Calculated properties

We ran r2SCAN-D4/SMD//B3LYP-D4 with no outer waters and a literature proton hydration energy on the aqueous-phase deprotonation step [ZrCl3(OH)(H2O)2] → [ZrCl3(OH)2(H2O)]⁻ + H⁺ (remark: the same calculation in ωB97M-V/SMD missed its lab check; the method's mean absolute error on like measurements is 4.0 log units) and found that its pKa at 25 °C is 1.1.